Simulation summary

Mg3Zn4S5Se2 [R3m] by DFT-r2SCAN -> volume per atom 21.8 Å³ per atom
Na₃AuO [Pm3̄m, No. 221], +1% isotropic strain within the (001) plane by DFT-r2SCAN -> calculated E_g (direct) 1.346 eV
ScLaPt₂Al₂ [P3̄m1, No. 164], external pressure of 8 GPa by DFT-r2SCAN -> lattice parameter along the a axis 4.396 angstrom, c lattice constant 6.769 angstrom, ρ_calc 9.204 g/cm^3, average nearest-neighbour interatomic distance 2.706 angstrom, smallest first-neighbour distance of lanthanum 3.226 angstrom, first-shell La bond distance (max.) 3.384 angstrom
Hf2GaN [R3m] by HISS+SOC -> volume per atom 15.3 Å³ per atom
Ba2AgGa [R3m] by SevenNet-l3i5 (machine-learned potential) (remark: without LO-TO splitting) -> highest optical phonon frequency at Γ 78 cm⁻¹
V₂O₅ (divanadium pentoxide) [P1̄, No. 2], -2% [100] uniaxial strain by PET-OMat-S+D3(BJ) (machine-learned potential) -> lowest zone-center optical phonon frequency (negative if imaginary) 78.35 cm⁻¹
VPd₂Au [P4/mmm, No. 123], with the lattice vectors of VPd₂Cu by DFT (LDA) -> electronic DOS in a window of about ±0.2 eV centered on the Fermi energy 0.794 states/eV per atom, average Fermi velocity 3.985 10⁵ m/s
TaNiSi₄ [R3̄m, No. 166] by DFT-r2SCAN -> E_f -0.20 eV per atom
YRuAl₂ [Cmcm, No. 63] by DFT-r2SCAN -> ρ_calc 5.359 g/cm^3, average nearest-neighbour interatomic distance 2.617 angstrom, lattice parameter along the a axis 4.113 angstrom, lattice parameter b 10.19 angstrom, c lattice constant 7.216 angstrom, average distance from the Ru site to its 9 nearest neighbors 2.698 angstrom
Mg₃Zn₂Te₅ [I4̄m2, No. 119] by AM05 -> calculated bandgap 1.68 eV
Ge₂SSe [I4̄2d, No. 122] by DFT-r2SCAN -> volume per atom 25.6 Å³ per atom
BaSrCu₂Si₂ [P3̄m1, No. 164] by MACE-MPA-0 (machine-learned potential) -> incompressibility 46 GPa
HfGe₂Si₃N₈ [R3̄m, No. 166] by DFT (LDA) -> hole effective mass (harmonic mean over directions) 0.522 mₑ
V₃MoS₅Se₃ [P3m1, No. 156] by DFT-PBEsol -> electronic DOS in a window of about ±0.4 eV centered on the Fermi energy 0.372 states/eV per atom, spin polarization P close to the Fermi level -18.57 %, largest local spin magnetic moment μ_spin 0.985 μB
Cs2K2ZnP2 [R-3m], +1.5% biaxial strain in the (11-20) plane by DFT-PBEsol -> lowest zone-center optical phonon frequency (negative if imaginary) 40.36 cm⁻¹
Cu₂InBTe₂Se₂ [P1, No. 1] by optB88-vdW -> calculated bandgap 0.52 eV
AlNbO₄ (aluminum orthoniobate) [P2/c, No. 13] by DFT-r2SCAN (remark: without LO-TO splitting) -> highest optical phonon frequency at Γ 847 cm⁻¹
Bi2STeCl2 [P3m1] by HSE06+D3 -> calculated bandgap 1.62 eV
Ba₄SbTe₂Br [I4/mmm, No. 139] by DFT-HSE06 -> calculated bandgap 1.23 eV
B1 columbium carbide by AM05 -> calculated bandgap 0.00 eV; vs measured: band gap 0 eV (NaCl type, a metal, no gap)
Hg₃Ag [Cmmm, No. 65] by r2SCAN+SOC -> calculated bandgap 0.00 eV
Cd5STe4 [I-4m2] by MS1 -> E_f -0.48 eV per atom
TiMnRhGe [F-43m], -1.6% biaxial strain in the (001) plane by MACE-MPA-0 (machine-learned potential) (remark: without LO-TO splitting) -> highest optical phonon frequency at Γ 255 cm⁻¹
AgBiF₄ [I4₁/amd, No. 141] by DFT-r2SCAN -> E_f -2.12 eV per atom
Y₆InGa₂P₃ [C2/m, No. 12] by PET-OMat-S (machine-learned potential) -> shear modulus (VRH average) 38.35 GPa, isotropic Young's modulus in the Voigt–Reuss–Hill (VRH) scheme 95.34 GPa, largest normal-mode wavenumber at the simulation cell's Brillouin-zone center 310.2 cm⁻¹, E_mix (ref. Y₂InP and Y₂GaP, both R3̄m) 9.885 meV per atom, Poisson's ratio from the Hill-averaged bulk and shear moduli 0.243, speed of sound (longitudinal, polycrystalline) 4.819 km s⁻¹
Ge₂S₃Se [Pm, No. 6] by r2SCAN+rVV10 -> calculated E_g (direct) 0.580 eV
RbIF₂ [P6₃/mmc, No. 194], with the lattice vectors of CsIF₂ by DFT-HSE06 (remark: without LO-TO splitting) -> highest optical phonon frequency at Γ 461 cm⁻¹
Rb₃AgI₄ [Cmmm, No. 65] by TASK (remark: doubtful) -> hole effective mass (harmonic mean over directions) 2.936 mₑ
Zn₂Si [Fm3̄m, No. 225], -1% isotropic strain within the (001) plane by HSE12s -> lowest zone-center optical phonon frequency (negative if imaginary) 135.9 cm⁻¹
beta-plumbous oxide [Pbcm, No. 57] by DFT-r2SCAN -> calculated bandgap 2.44 eV; vs measured: band gap 2.8 eV (massicot)
Ti6Nb3NiPd2 [Cmmm] by DFT-PBEsol (remark: doubtful: it relaxed to a cell whose proportions differ from the given one's by over 8%) -> electronic DOS in a window of about ±0.4 eV centered on the Fermi energy 1.016 states/eV per atom, shear modulus (VRH average) 54.98 GPa, isotropic Young's modulus in the Voigt–Reuss–Hill (VRH) scheme 147.7 GPa, largest normal-mode wavenumber at the simulation cell's Brillouin-zone center 272.4 cm⁻¹, E_mix (ref. Ti₂NbPd and Ti₂NbNi, both P4/mmm) 7.778 meV per atom, Poisson's ratio from the Hill-averaged bulk and shear moduli 0.344
Na₄Au₂PBi [Amm2, No. 38] by TPSS -> E_f -0.39 eV per atom